{"compound": "WMoS3Se", "space_group": "P2/m", "system": "sheet, 1 layer", "method": "rVV10", "remark": "doubtful", "EA [eV]": 4.0}
{"compound": "Nb5W4", "space_group": "I4/mmm", "system": "(100) surface, 9.7 Å film", "method": "r2SCAN+SOC", "workfunction [eV]": 4.0}
{"compound": "LuAuSi", "space_group": "P-6m2, hexagonal", "system": "(11-20) surface, t_film = 6.4 Å", "method": "DFT-HSE06", "remark": "doubtful", "electronic density of states near the Fermi level (within about 0.2 eV) [states/eV per atom]": 0.224}
{"compound": "Ba2AuP", "space_group": "Fm-3m, cubic", "system": "(110) surface, t_film = 8.3 Å", "method": "MS1", "remark": "doubtful: it includes the strain energy of another functional's geometry", "E_surf [J m⁻²]": 0.5}
{"compound": "Ru3Ga2Al", "space_group": "Cmmm, orthorhombic", "system": "(100) surface, t_film = 8.4 Å", "method": "AM05", "electronic density of states near the Fermi level (within about 0.2 eV) [states/eV per atom]": 0.989}
{"compound": "MgSc2Au2", "space_group": "P4/mbm, tetragonal", "system": "(100) surface, t_film = 11.5 Å", "method": "r2SCAN+D3(BJ)", "workfunction [eV]": 3.5}
{"compound": "SrAuZn2Sn", "space_group": "I4mm, tetragonal", "method": "r2SCAN+SOC", "electronic density of states near the Fermi level (within about 0.4 eV) [states/eV per atom]": 0.348}
{"compound": "SrCa2In2As4", "space_group": "C2/m, monoclinic", "method": "DFT-HSE06", "excess enthalpy over a mechanical mixture of C2/m Sr3In2As4 and C2/m Ca3In2As4 [meV/atom]": 5.183}
{"compound": "Hf3P", "space_group": "Cmcm, orthorhombic", "system": "(010) surface, t_film = 5.1 Å", "method": "DFT-r2SCAN", "workfunction [eV]": 4.1}
{"compound": "Y2Au2Hg3", "space_group": "C2/m, monoclinic", "method": "DFT-PBEsol", "volume [Å³/atom]": 22}
{"compound": "MgSnSi2O6", "system": "neutral vacant oxygen site (next to 1 Mg and 2 Si) in a sheet, relative to the pure elements, supercell of 30 atoms", "method": "DFT-r2SCAN", "defect formation enthalpy ΔH_f [eV]": 6.5}
{"compound": "Cu2TiTe3", "space_group": "P21/m", "method": "r2SCAN+SOC", "calculated bandgap energy [eV]": 0.0}
{"compound": "La2Au2Ga", "space_group": "P4/mbm, tetragonal", "method": "PET-MAD-S 1.6 (machine-learned potential)", "remark": "without LO-TO splitting", "top zone-centre optical mode [cm⁻¹]": 142}
{"compound": "Sn3Si2", "space_group": "R3m", "method": "DFT-r2SCAN", "calculated bandgap energy [eV]": 0.0}
{"compound": "RbKC2", "space_group": "Pnma", "system": "(010) surface, 5.7 Å film", "method": "DFT-HSE06", "EA [eV]": 0.7}
{"compound": "TaNi6Cu5", "space_group": "P2/m, monoclinic", "system": "(001) surface, t_film = 12.2 Å", "method": "DFT-HSE06", "calculated bandgap energy [eV]": 0.0}
{"compound": "In4Al3P5Sb2", "space_group": "Cm, monoclinic", "system": "neutral vacant indium site (site 3 of 4), relative to the pure elements, supercell of 42 atoms", "method": "SevenNet-l3i5 (machine-learned potential)", "defect formation enthalpy ΔH_f [eV]": 1.5}
{"compound": "HfZrNb2Sn2", "space_group": "I4mm, tetragonal", "system": "antimony substituting for tin (next to 4 Hf, 4 Nb and 1 Zr), 1/10 substitution", "method": "DFT-r2SCAN", "a-axis length [Å]": 4.051, "unit-cell parameter c [Å]": 15.39, "doped-site bond distance d_avg, averaged over the 9 nearest neighbours [Å]": 2.916, "relative change in volume per atom [%]": -0.065}
{"compound": "Ni4GeSi", "space_group": "Pmn21", "system": "(100) surface, 3.7 Å film", "method": "EV93", "electronic density of states near the Fermi level (within about 0.2 eV) [states/eV per atom]": 1.003}
{"compound": "MoRu2Co", "space_group": "P-6m2, hexagonal", "system": "(11-20) surface, t_film = 5.4 Å", "method": "WC", "electronic density of states near the Fermi level (within about 0.2 eV) [states/eV per atom]": 1.578, "spin polarisation near the Fermi level [%]": -13.99, "highest spin magnetic moment among all atomic sites [μB]": 1.866}
{"compound": "Fe3PtPd2", "space_group": "Pmmm, orthorhombic", "method": "DFT-PBEsol", "softest optical mode frequency at q = 0 (negative if unstable) [cm⁻¹]": 73.55}
{"compound": "Au2FeCoF12", "space_group": "P-1, triclinic", "method": "DFT-HSE06", "magnetic moment [Bohr magnetons per atom]": 0.6}
{"compound": "Mg2Ru2Sn", "system": "thin film exposing the (100) face, slab thickness of about 10 Å, indexed in the ordered cell, Mg atoms nearest the surface replaced with Ag", "method": "HISS", "remark": "doubtful: the cells may be in different spin or electronic states, so their differences needn't come from the stated change", "magnetic moment [Bohr magnetons per atom]": 0.5}
{"compound": "ordered Ta0.5Nb0.5", "space_group": "R-3m, rhombohedral", "method": "LDA (VWN)", "electronic density of states near the Fermi level (within about 0.4 eV) [states/eV per atom]": 0.963}